DFT results

wurtzite AlN (P63mc), neutral Al vacancy, 36-atom cell
functional: HSEsol
calculated widest gap near the Fermi level: 2.969 eV
calculated gap between filled and empty levels: 0.881 eV
net spin moment of the cell: 3 μB
largest spin moment on one atom: 0.491 μB
lab value: undoped AlN (2H, P63mc): band gap 6.2 eV (300 K)

MnFe5 (C2/m)
functional: SevenNet-0 (machine-learned potential)
volume: 11.3 Å³/atom